YRuGa₃ (#221), r²SCAN geometry by PBEsol + Boltzmann transport with a constant relaxation time (remark: the same calculation in r2SCAN missed its lab check on Hall coefficients for a constant mean free path; the mean Hall coefficient's sign depends on the scattering that is assumed) => ordinary RH at 295 K (low-field limit, negative if electron-like) -0.966 ×10⁻¹⁰ m³/C
amorphous multicomponent oxide with In, Ga and Zn cations in a mole ratio of 5:1:3, Zn atom (with a share of the trapped electrons; neighbours O at 1.95, 2.10 and 2.28 Å; nearest metal In at 2.68 Å; 2.45 Å from the defect) at interstitial H (charge -1; as a hydroxyl; nearest metals Zn at 2.4 Å, Zn at 2.4 Å, In at 2.7 Å, In at 2.7 Å and Ga at 2.7 Å) by r2SCAN ΔSCF (remark: not checked against measurements; a learned potential made the glass; it may ionize in a larger cell; metals trap two of the electrons, and in HSE06 such forms are almost never as stable as charge +1; without the cell's charged background, about 0.2 eV higher per unit of positive charge) => core-electron binding energy shift ΔCEBE of Zn 2p from the Zn mean in the defect-free film 0.12 eV